Calculated properties

Compound; Symmetry; Method; Absorption cross section per unit volume of a small sphere in water from 400 to 700 nm [μm²/μm³]; Absorption cross section per unit volume of a small sphere in water from 700 to 1350 nm [μm²/μm³]
SrAg3Au; I4mm; r2SCAN; 41; 6.4
orthorhombic CoMn3V4; Pmmm, no. 47; r2SCAN; 9.5; 4.3
monoclinic Al2Ga3Ag3; C2/m, no. 12; r2SCAN; 9.1; 3.1
tetragonal CuNi2Cr; P4/mmm, no. 123; r2SCAN; 11; 3.0
orthorhombic In4CuPdSc2; Amm2, no. 38; r2SCAN; 13; 4.5
hexagonal BiLa2As; P6_3/mmc, no. 194; r2SCAN+rVV10; 11; 4.5
Heusler Ru2MnSi; Fm-3m; r2SCAN; 8.8; 4.2
L21 GaTiCo2; -; r2SCAN; 8.0; 4.4
trigonal AgPd2Mg6; P-3m1, no. 164; r2SCAN; 21; 3.8
cubic ReTbBa2O6; Fm-3m, no. 225; r2SCAN; 0.27; 9.9
tetragonal NiYSi; I4_1md, no. 109; r2SCAN; 32; 5.7
Sc2VRu3; Cmmm; r2SCAN; 9.4; 3.4